Crystal, Symmetry, Case, Functional, Remark, Fermi contact term for ⁶⁹Ga [MHz], "b(⁶⁹Ga) (axial hf term, A∥ = a + 2b) [MHz]"
wurtzite GaN, P63mc, "Ag on Ga's site, charge 0, spin 1, about Cs symmetry, nucleus: Ga with 4 N at 1.93 to 1.95 Å, 1.93 Å from the atom with the most spin, mean of 2 alike", PBEsol on HSE06 geometries, the isotropic part lacks core polarization, -25.6, -0.83